{"formula": "CdSe(000-1)/TiGe2 interface", "xc": "r2SCAN meta-GGA", "interface energy per unit area [J m⁻²]": 0.549}
{"formula": "CdTe(001)/Mg interface", "xc": "r2SCAN meta-GGA", "interface energy per unit area [J m⁻²]": -0.727}
{"formula": "AlAs(001)/Tb interface", "xc": "r2SCAN meta-GGA", "interface energy per unit area [J m⁻²]": -2.03}
{"formula": "InGaAs2(001)/Sb interface", "xc": "r2SCAN meta-GGA", "interface energy per unit area [J m⁻²]": 0.464}